Calculated properties

- Pt2NiAgAl6 [P3m1]: optB88-vdW (remark: doubtful: it includes the strain energy of another functional's geometry) E_f -0.7 eV atom⁻¹
- Sr4Sn3O10 [I4/mmm, #139], +1.6% isotropic strain within the (100) plane: r2SCAN50 theoretical band gap 6.7 eV